Simulation summary

| compound | symmetry | case | functional | remark | result |
|---|---|---|---|---|---|
| Mo(PF₃)₂* → Mo(PF₃)* + PF₃* on the Mo/Si-terminated tetragonal MoSi₂(110) surface | - | - | rev-vdW-DF2 | this method puts whole depositions too far uphill; a ligand is bound by another atom than usual | energy change of the surface reaction, each species adsorbed on its own -0.29 eV |
| Ge–Ge bond rupture on HF₂⁻ attack in aqueous medium (germanium represented by the cluster Ge(OH)F₂–GeH₃) | - | with 3 extra explicit water molecules and 1 M etchant, via an associative route | PBE0-D3(BJ)/SMD//B3LYP-D4 | this method missed its lab check | ΔG‡ of TS4 measured from the separated reactants at 25 °C (step with 2 H transfers) 123.8 kJ/mol; Gibbs free energy of the product complex relative to the separated reactants at 25 °C 10.9 kJ/mol |
| elemental ruthenium (Ru) | P6₃/mmc | (0001) cleavage through a layer of substitutional V on Ru sites, 3.95 V atoms/nm² (1 per 4 primitive surface cells), charge-neutral supercell, cleaved between atomic layers 2.13 Å apart | DFT (r2SCAN) | r2SCAN probably overstates the clean faces' magnetism | energy per unit area to pull the two half-crystals rigidly apart by 2.2 Å 5.437 J m-2; rigid separation energy in the large-separation limit 5.971 J m-2 |
| a-HfO₂ terminated by OH at an areal density of 6.7 nm⁻² | - | band of the bend of OH bonded to two Hf (mixed with the rock of CH3 bonded to Si; the lower in wavenumber of 2 such; 2 modes per cell) at the reacting site after the step O-H* + SiMe3(NMe2) → O-SiMe3* + HNMe2, lateral cell size 1.2 nm² | DFT (PBEsol) | not checked against measurements; one small patch, and a learned potential made the glass; the product may have lower forms; rough, from few k-points | total in-plane IR intensity per cell (both components added) 120 km/mol |
| surface-fluorinated β-Ga₂O₃(010), 11.6 F nm⁻² | - | ligand transfer F* + AlCl(CH3)2 → CH3* + AlFCl(CH3), which hands CH3 to a top Ga atom (originally bonded to 3 F and 2 O; already with 2 CH3 in place of as many F; already 2.8 Å from its original site), lateral cell area of 1.37 nm² | r²SCAN+rVV10 | not checked against measurements; the surface is metastable, as it has a lower form | adsorption energy E_ads prior to reaction, with negative values for exothermic adsorption -1.99 eV |
| Ni₂Al₃ | P3̄m1 | isolated 0.8 nm thick (112̄0) slab, 4-monolayer film, J ∥ [0001], 300 K | RPBE on rescaled r²SCAN geometries | not checked against measurements | G_ball/W 6.44 G₀/nm; ballistic Landauer conductance per cross-sectional area G/A 0.613 ×10¹⁵ S/m²; bulk-normalized ballistic conductance per area 1.36; conductivity relative to bulk at the same constant relaxation time 1.17 |
| amorphous In-Ga-Zn-O (In:Ga:Zn = 5:1:6) | - | O atom (bonded to 3 In and 1 Zn; 3.66 Å from the defect) at an O vacancy (charge 0; the missing O was bonded to 1 In, 1 Ga and 2 Zn; nearest metals Ga at 1.4 Å, Zn at 1.6 Å, Zn at 1.7 Å, In at 2.7 Å and Zn at 3.3 Å) | DFT (r2SCAN) | such values missed their lab check; a learned potential made the glass | oxygen-17 quadrupolar coupling C_Q -1.94 MHz; EFG asymmetry parameter η 0.56 |
| gallium mononitride (GaN) | - | pair made of calcium replacing gallium and iron replacing gallium, charge -1, spin 5/2, about Cs symmetry, nucleus: Ga with 4 N at 1.90 to 1.96 Å, 3.21 Å from the atom with the most spin, mean of 2 alike | PBEsol on HSE06 geometries | - | ⁶⁹Ga quadrupolar coupling constant C_Q -8.86 MHz; Voronoi spin population of the atom 0.022 electrons |